According to RPBE, a monovacancy in hcp cobalt [P6$_{3}$/mmc, #194] (in the lowest-energy configuration along its migration path) has a defect-induced change in total magnetic moment of -1.0 μ_B.